Simulation summary

CaMnN2 (P63/mmc) was studied in DFT-PBE, where its cell length a equals 3.082 Å, its c equals 10.62 Å, its ρ equals 4.676 g/cc, its average nearest-neighbor distance equals 2.147 Å, its minimum distance from Mn to its nearest neighbors equals 2.061 Å and its distance from Mn to its farthest first-shell neighbor equals 2.061 Å.

RhBi (P6₃/mmc, hexagonal) (at the lattice parameters of PtBi) was studied in CHGNet 0.3.0 (machine-learned potential), where its lowest zone-center optical phonon frequency (negative if imaginary) equals -33.37 cm^-1.

NbMoTe₄ (P6̄m2, hexagonal) was studied in DFT-PBE, where its density of states within about 0.2 eV of the Fermi energy equals 0.536 states/eV per atom.

Within PBE+D3, In2GaAs3 (I-4m2) (-3% biaxial strain in the (001) plane) is found to have an E(ε) − E(0) of 12.94 meV atom⁻¹ and a mean in-plane stress (negative in compression) of -2.626 GPa.

Within WC, Ti3Zn (Pmm2) is found to have an enthalpy of formation of -0.04 eV/atom.

Within DFT-PBE, Zr₂NbV₂Re (C2/m, monoclinic) (-3% (010) biaxial strain) is found to have a mean atomic volume of 17.4 Å³ per atom.

Within DFT-HSE06, AlIn₃As₄ (P4̄3m, cubic) (+3% [110]/[001] shear strain) (remark: doubtful: the step to a band edge, which was taken from another method's bands, may not hold here) is found to have a calculated VBM–CBM gap of 0.67 eV.

Within DFT-PBEsol, K6Si2O7 (P21/c) (+0.8% uniaxial strain along [010]) is found to have a calculated VBM–CBM gap of 3.67 eV.

β1-Cu₃Al was studied in DFT (LDA), where its C44 equals 121.8 GPa and its νH equals 0.387.

Within DFT (LDA), Cr₃SnP (P4̄2₁m, tetragonal) (remark: doubtful) is found to have a magnetization M of 0.17 μ_B/atom.

PtAuNi₂Si₂ (P3m1, trigonal) ((0001) in-plane biaxial strain of -1.5%, no out-of-plane cell relaxation) was studied in DFT-PBE, where its density of states within about 0.2 eV of the Fermi energy equals 0.358 states/eV per atom.

Mn₂Co₂N (Cmmm, orthorhombic) was studied in DFT-PBEsol, where its density of states within about 0.2 eV of the Fermi energy equals 0.722 states/eV per atom and its largest on-site spin moment equals 2.363 μB.

Within DFT-PBE, RuFeTe2Se2 (P2/m) (+0.5% biaxial strain in the (100) plane) (remark: doubtful) is found to have a cell length a of 5.115 Å, a lattice parameter b of 3.865 Å, a c of 6.172 Å, a ρ of 7.770 g/cc, an average nearest-neighbor distance of 2.483 Å and a minimum distance from Fe to its nearest neighbors of 2.434 Å.

Within DFT-PBE, NaMg₂Ta₃O₁₀ (P4/mmm, tetragonal) is found to have a lowest zone-center optical phonon frequency (negative if imaginary) of -175.6 cm^-1.

Within DFT (LDA), NaHgHBr2 (Pmmm) (at 5 GPa) is found to have a mean atomic volume of 19.2 Å³ per atom.

tetragonal ZrO₂ (+2% uniaxial deformation along [110]) was studied in DFT-PBEsol, where its E(ε) − E(0) equals 5.550 meV atom⁻¹ and its tension-positive uniaxial stress equals 8.299 GPa.